Simulation summary

With HSEsol, we obtain for neutral interstitial F in TlPdF3 (Pm-3m) (40-atom cell) a density of electronic states g(E) within roughly 0.4 eV on either side of the Fermi level of 0.201 states/eV per atom.